{"compound": "GaTe", "system": "sheet", "method": "r²SCAN+D3(BJ)", "computed energy gap [eV]": 1.86}